| Formula | Space group | System | Method | Remark | Formation energy [eV] |
|---|---|---|---|---|---|
| SnTiZrS6 | #156 | neutral H_i, 36-atom host supercell, chemical potentials taken from the elemental phases | DFT (LDA) | doubtful: it includes the strain energy of another functional's geometry | 0.92 |
| SnYSe2O | #129 | neutral Se_Sn, 30-atom host supercell, chemical potentials taken from the elemental phases | DFT (LDA) | doubtful: it includes the strain energy of another functional's geometry | 1.29 |